{"formula": "NbAu5", "sg": "Cmmm", "case": "+2% biaxial strain in the (001) plane, other dimensions held", "xc": "LDA", "density of states within about 0.2 eV of the Fermi level [states/eV per atom]": 0.882}
{"formula": "Mn3Al2B2", "sg": "Cmmm", "case": "spins alternating (001) planes", "xc": "LDA", "remark": "doubtful: it includes the strain energy of another functional's geometry", "energy relative to the ferromagnetic start [meV per Mn atom]": 8.96}